First-principles data

Crystal; Space group; Method; Total (electronic + ionic) dielectric constant
Cs2SbOF5; I4mm; PBEsol; 7